First-principles data

[PBEsol (partly with r2SCAN force constants) + T-matrix] 4H-carborundum [No. 186], P at an interstitial site (P(i)), 4H polytype, charge +1 (remark: not checked against measurements; the defect's scattering is probably a little low; a weak resonance can come from the cell's size; from a small supercell, whose images affect the defect strongly): resonant frequency of phonon–defect scattering = 4.6 THz
[LAK with a full core hole on r2SCAN geometries] amorphous InGaZnO4 quenched at 3 K/ps, O atom (neighbours Ga at 1.84 Å (which has 4 O), Zn at 1.94 Å (4 O), In at 2.14 Å (6 O); 3.08 Å from the defect) at an O vacancy (charge +2; the missing O was bonded to 1 Ga and 2 Zn; nearest metals Ga at 2.0 Å, Zn at 2.1 Å, Zn at 2.7 Å, Ga at 3.1 Å and Ga at 3.1 Å), 1 eV broadening, energy scale calibrated to ZnO's measured peak (remark: not checked against measurements; a learned potential made the glass; the structure isn't a minimum in HSE06; includes a lasting rearrangement of the glass): O K-edge XAS peak cross-section (1st of 2 peaks) = 1.04 Mb, O K-edge absorption cross section at the 2nd of 2 peaks = 0.47 Mb
[optB86b-vdW] a bilayer of MoSSe (S-Mo-Se from the bottom) on WSe2 midway between AbA BaB and AbA CbC stacking, sites lettered from the bottom, anions in capitals, strained to a common lattice (remark: not checked against measurements): electrostatic potential of the top vacuum region relative to the bottom one = 610.1 mV
[HSE06 on r2SCAN geometries] Si3Ge (P-4m2) with In on 4.17% of the Si sites (1.5×10²¹ cm⁻³), ordered alloy, periodic array of neutral dopants, site beside 2 Si and 2 Ge, at the undoped r2SCAN lattice, site symmetry mm2, no spin-orbit coupling (remark: this method missed its lab check; another form is close in energy, and other methods may prefer it): theoretical doped-minus-undoped band gap difference using the host-like band edges = -0.232 eV
[r2SCAN-D4//ωB97X-D3(BJ)] reaction BeCl(g) → Be(g) + Cl(g) (remark: not checked against measurements): bond dissociation energy D_0 = 4.34 eV
[r2SCAN meta-GGA] corundum (aluminium oxide), Al vacancy defect (Vac(Al)), charge -3, atom: O with 3 Al at 1.76 to 1.85 Å, 2.1 Å from the defect: ground-state Bader charge of O = -1.65 e, defect-induced change in the Bader charge on oxygen = 0.02 e
[scalar-relativistic r2SCAN] an isolated pair of neutral Mn and Mo atoms, lowest electronic state found, relative to the separate atoms (remark: not checked against measurements): interatomic potential at 1.2 Å = 31.35 eV, interatomic potential at 1.3 Å = 16.93 eV, interatomic potential at 1.4 Å = 8.529 eV, interatomic potential at 1.5 Å = 3.954 eV, interatomic potential at 1.6 Å = 1.662 eV, interatomic potential at 1.8 Å = 0.212 eV
[DFT-LDA] GaN (wurtzite), Mg content 25% and Sn content 25% of cation sites, stress-free, one quasi-random Ga24Mg12Sn12N48 cell, single domain (remark: the same calculation in r2SCAN+rVV10 missed its lab check; the gap is narrow, which makes responses unsure): piezoelectric coefficient d33 = 6.4 pm/V, piezoelectric coefficient d31 = -3.0 pm/V, piezoelectric coefficient d15 = -5.4 pm/V, d33,f (clamped film, along c) = 4.42 pm/V
[r2SCAN+rVV10//PBE0-D3(BJ)] gas-phase reaction Ir(acac)(cod) → Ir(acac) + cod, acac: acetylacetonate, cod: 1,5-cyclooctadiene (remark: not checked against measurements): ΔH_rxn at 298 K = 501.6 kJ mol⁻¹
[LAK on r2SCAN geometries] Fd-3m Si with [B_Si] = 1.5×10²¹ cm⁻³ (3.12% of lattice sites), periodic array of neutral dopants, at the undoped r2SCAN lattice, no spin-orbit coupling (remark: not checked against measurements): number of free holes per dopant atom = 1
[transition-state theory on ωB97M-V//r2SCAN+rVV10] methylated amorphous SiO2 (a model of SiOCH), with 2.8 Si-CH3 and 1.4 OH per nm², carrying the product of O-H* + Ru(PhEt)(Et-chd) → O-Ru(PhEt)(Et-chd·H)*, reaction Ru(PhEt)(Et-chd·H)* + H2 → Ru(Et-chd·H)(H2)* + PhEt (with further changes of bonds), 1.45 nm² cell, gas at 10 Pa (remark: not checked against measurements; a lower path may exist; a structure isn't fully relaxed; an unconfirmed saddle; one patch of a glass that a learned potential made; other bonds change too; the saddle may be that of another motion; the slab may have a lower form; with estimated vibrations): log10 of the site-normalized net reaction rate in s⁻¹ at 150 °C, with competing channels neglected = -11.5, log10 of the site-normalized net reaction rate in s⁻¹ at 250 °C, with competing channels neglected = -8.7, log10 of the site-normalized net reaction rate in s⁻¹ at 350 °C, with competing channels neglected = -6.8, log10 of the site-normalized net reaction rate in s⁻¹ at 450 °C, with competing channels neglected = -5.5
[r2SCAN meta-GGA] amorphous In-Ga oxide (In:Ga = 1:5), Ga atom (bonded to 5 O; 3.33 Å from the defect) at interstitial H (charge +1; as a hydroxyl; nearest metals Ga at 2.4 Å, Ga at 2.5 Å, In at 2.7 Å, Ga at 2.8 Å and Ga at 3.0 Å) (remark: such values missed their lab check; a learned potential made the glass): C_Q (e²qQ/h) of ⁷¹Ga = 13.1 MHz, quadrupolar asymmetry = 0.88
[DD-RSH-CAM] triclinic ordered Hf0.5Zr0.5O2 [No. 2], substitutional Cr impurity at the Zr site (Cr(Zr)), an ordered alloy (remark: less sure for a partly filled d or f shell; a charge may not be stable; this method missed its lab check): (+/2+) thermodynamic transition level above the valence band edge = 0.21 eV, (+/2+) thermodynamic transition level below the conduction band edge = 6.31 eV
[DFT (PBEsol)] cubic PtAl [No. 198], substitutional Al on the Pt sublattice paired with a single Pt vacancy (remark: the same calculation in r2SCAN missed its lab check on diffusion in compounds): activation barrier for hopping = 2.49 eV, diffusion activation energy Q, E_f + E_m, stoichiometric composition at 300 °C = 6.23 eV
[ωB97M-V//ωB97X-D3(BJ)] gaseous TaO, name: tantalum monoxide: energy of the relaxed cation relative to the cation at the neutral geometry = -0.03 eV, anion relaxation energy (E_relaxed − E_neutral geometry) = -0.04 eV
[PBEsol ΔSCF on r2SCAN+rVV10 geometries] clean (110) surface of RuAl, Cl atom (bonded to Al and 2 Ru of the surface; one of 3 alike) of reacted SiMeCl3 (split into CH3Si (on Al and Ru) and 3 × Cl (on Al and Ru)), coverage 1.00 per nm² (remark: its lab check passed, but had no case like this; other products may be lower): binding energy of the Cl 2p3/2 photoemission line (zero at the Fermi level, calibrated using one measured line) = 199.00 eV